Simulation summary

At the r²SCAN+rVV10 level, the (100) surface of LaMgNi4 in F-43m (no spin) shows an E_surf of 1.7 J/m2.

At the r2SCAN level, the (100) surface of epsilon-Ag3Sn in Pmmn shows an E_surf of 0.7 J/m2.

At the r²SCAN+rVV10 level, the (100) surface of Ba2CdTe3 in Pnma shows an E_surf of 0.6 J/m2.

At the r²SCAN+rVV10 level, the tetragonal indium tin telluride In2SnTe (111) surface in I-42d, no. 122 shows an E_surf of 0.6 J/m2.

According to r2SCAN, the rhombohedral calcium nickel oxide CaNi4O8 (01-12) surface in R-3m, no. 166 has an E_surf of 0.9 J/m2.

According to r2SCAN, the (10-11) surface of Hf4GaN2 in P63/mmc has an E_surf of 2.0 J/m2.

At the r²SCAN+rVV10 level, the anti-Ruddlesden-Popper Ba4Bi2O (110) surface shows an E_surf of 0.6 J/m2.

At the r2SCAN level, the tetragonal Mn-Pd-Zn compound MnPd5Zn2 (001) surface in I4/mmm, no. 139 shows an E_surf of 1.7 J/m2.